compound	symmetry	functional	bulk modulus K [GPa]
ordered InTe0.25Se0.5S0.25	P3m1	SevenNet-l3i5+D3(BJ) (machine-learned potential)	26